formula, case, method, remark, result
"hydroxylated α-cristobalite SiO2(101) (single silanols, 4.9 OH/nm²)", "reaction O-H* + SiMe2Cl2 → O-SiMe2Cl* + HCl (first ligand exchange), 1.63 nm² surface cell", transition-state theory on HSE06-D3(BJ)//r²SCAN+rVV10 with a ωB97M-V cluster correction, r2SCAN+rVV10 missed its lab check on barriers, "log_10 r for barrier crossing from the gas phase (r in s⁻¹ per unoccupied site, p = 1 Torr, T = 100 °C) -4.7; log_10 r for barrier crossing from the gas phase (r in s⁻¹ per unoccupied site, p = 1 Torr, T = 200 °C) -3.6; log_10 r for barrier crossing from the gas phase (r in s⁻¹ per unoccupied site, p = 1 Torr, T = 300 °C) -2.9; log_10 r for barrier crossing from the gas phase (r in s⁻¹ per unoccupied site, p = 1 Torr, T = 400 °C) -2.4; log10 surface reaction rate constant (s⁻¹, from the adsorbed state, 100 °C) -0.1; log10 surface reaction rate constant (s⁻¹, from the adsorbed state, 200 °C) 2.5"
(111) surface of germanium with every outermost atom terminated by a single hydrogen atom, "etch step Br2(g) → Br (on a further Ge) + Br (on the site's own Ge), with the surface's Ge-Ge and Ge-Ge (the named bond) parted, and Ge-H formed (the first reaction of Br2 near the Ge-Ge back bond of (*Ge)3GeH), 1.25 nm² supercell", transition-state theory on r²SCAN+rVV10, this method missed its lab check on barriers; a lower path may exist; another bond may react more easily, common logarithm of the rate in s⁻¹ per empty site for crossing the barrier from the gas at 1 Torr and 25 °C -2.3; common logarithm of the rate in s⁻¹ per empty site for crossing the barrier from the gas at 1 Torr and 250 °C 0.0; common logarithm of the rate in s⁻¹ per empty site for crossing the barrier from the gas at 1 Torr and 600 °C 1.4; log10 of the elementary-step rate constant in s⁻¹ from the adsorbed state at T = 25 °C 1.6; log10 of the elementary-step rate constant in s⁻¹ from the adsorbed state at T = 250 °C 6.7; log10 of the elementary-step rate constant in s⁻¹ from the adsorbed state at T = 600 °C 9.4